When Al(CH3CH(CH3)O)(CH3)I + HI → Al(CH3CH(CH3)O)I2 + CH4 (gas phase) is calculated with ωB97X-D3(BJ), the Al-I distance (new bond in the first product) is 2.43 Å, the Al-I Mayer bond order (new bond in the first product) is 1.26, the Hirshfeld charge on the Al in the first product is 0.47 e, the H-C distance (new bond in the second product) is 1.10 Å and the H-C Mayer bond order (new bond in the second product) is 1.00.